Calculated properties

* tetragonal LaPdGe$_2$Si (I4mm), biaxially strained by +1% in the (100) plane: HISS (remark: doubtful) energy relative to the unstrained cell 2.264 meV/atom
* tetragonal Bi$_2$O$_2$Te (bismuth oxytelluride) (I4/mmm), biaxially strained by -1.6% in the (001) plane: MACE-MPA-0 (machine-learned potential) energy relative to the unstrained cell 5.374 meV/atom, mean in-plane stress, positive in tension -2.651 GPa